Calculated properties

## RhAuSnBi3 in Cm
DFT-r2SCAN results
total magnetic moment per atom: 0.00 μB/atom

## Lu2GeMoO8 in I-4, no. 82
DFT-HSE06 results
calculated minimum direct band gap: 3.93 eV

## RbYTe2 in P63/mmc
DFT-r2SCAN results
calculated energy band gap: 1.74 eV

## Hf4V2O11 in C2/m, no. 12
DFT-PBE results
calculated energy band gap: 0.09 eV